Computed values

Compound & Symmetry & Method & Bulk elastic modulus [GPa] \\
\hline
cubic InCuPtMg & F$\bar{4}$3m & r2SCAN meta-GGA & 123 \\
orthorhombic Li$_4$K$_2$Te$_3$ & Pnma & r2SCAN meta-GGA & 21 \\
monoclinic WTi$_2$Li$_2$OF$_{14}$ & C2 & r²SCAN+rVV10 & 24 \\
hexagonal CuYbP & P6$_3$/mmc & r2SCAN meta-GGA & 91 \\